Calculated properties

Calculations on the reaction Ta-O + H2O → Ta-OH + H-O of one molecule with one Ta-O bond in a-Ta2O5 (before reaction, molecule adjacent to a single bond of length 1.85 Å selected for low TS energy, target Ta bound to 5 O, departing O bound to 2 Ta with a bond angle of 134°) with r2SCAN+rVV10 (remark: a learned potential made the glass; other bonds change too) yield a Bader charge of the attacked Ta of 2.93 e, a Bader charge of the leaving O of -1.17 e, a Bader charge of the molecule's O of -1.34 e and a Bader charge of the transferred H of 0.67 e.